DFT results

r²SCAN+rVV10 gives Tl2TeSe3 [C2/c, monoclinic] a plasma energy ħω_p of 0.29 eV, a Fermi-surface rms average of v_F of 2.16 ×10⁵ m/s, a min. plasma freq. of 0.25 eV and a maximum plasma frequency of 0.31 eV.

r²SCAN predicts that TmNi4Au [F-43m, cubic] has a plasma energy ħω_p of 3.17 eV, a Fermi-surface rms average of v_F of 2.35 ×10⁵ m/s, a ρ_0 × λ of 14.6 ×10⁻¹⁶ Ω m² and a spin polarization of the current of -5 %.

r²SCAN predicts that SrPdZn2 [R-3m, rhombohedral] has a plasma energy ħω_p of 5.56 eV, a Fermi-surface rms average of v_F of 7.61 ×10⁵ m/s, a ρ_0 × λ of 13.2 ×10⁻¹⁶ Ω m², a min. plasma freq. of 3.08 eV, a maximum plasma frequency of 6.45 eV and a figure of merit ρλ along the optimal transport axis of 10.2 ×10⁻¹⁶ Ω m².

r²SCAN predicts that Ca2Pd3Bi2 [C2/m, monoclinic] has a plasma energy ħω_p of 3.75 eV, a Fermi-surface rms average of v_F of 5.33 ×10⁵ m/s, a ρ_0 × λ of 19.9 ×10⁻¹⁶ Ω m², a min. plasma freq. of 2.58 eV, a maximum plasma frequency of 4.69 eV and a figure of merit ρλ along the optimal transport axis of 13.7 ×10⁻¹⁶ Ω m².